{"formula": "atomic I on the (111) facet of NiSi terminated by both Ni and Si, precovered with 1.7 CH2CHCH2 per square nanometre", "case": "A = 1.16 nm²", "xc": "rev-vdW-DF2", "smallest bond length between I of the adsorbate and Si of the surface [Å]": 2.53}